DFT results

cassiterite (tin(IV) oxide) | HSE06 | calculated smallest direct gap: 2.340 eV; vs expt.: band gap 3.6 eV (rutile, direct, low temperature)